Simulation summary

When Al(CH3)2 adsorbed on Al-terminated θ-CuAl2(001) precovered with 10.9 N per nm² (1.46 nm² cell) is calculated with rev-vdW-DF2 (remark: the surface itself rearranges; may include a further rebuilding of the surface), the shortest bond from adsorbate Al to surface Al is 2.65 Å, the longest Al–C bond in the adsorbed species is 1.99 Å and the C–H bond distance in the adsorbate is 1.10 Å.
When Al(CH3CH(CH2)CH3)3 on Al-terminated RuAl(100) is calculated with rev-vdW-DF2, the shortest bond from adsorbate Al to surface Al is 2.64 Å, the shortest Al–Ru bond length between adsorbate and surface is 2.69 Å, the shortest C–Al bond length between adsorbate and surface is 2.19 Å, the longest Al–C bond in the adsorbed species is 2.33 Å and the max. C-C bond length (adsorbate) is 1.55 Å.
When AlH(N(CH3)2)2 on the Al/Sc-terminated Al3Sc(111) surface is calculated with rev-vdW-DF2, the shortest bond from adsorbate Al to surface Al is 2.72 Å, the shortest Al–Sc bond length between adsorbate and surface is 2.85 Å, the shortest N–Al bond length between adsorbate and surface is 2.08 Å, the shortest H–Sc bond length between adsorbate and surface is 2.04 Å, the longest Al–N bond in the adsorbed species is 1.95 Å and the longest C–N bond in the adsorbed species is 1.48 Å.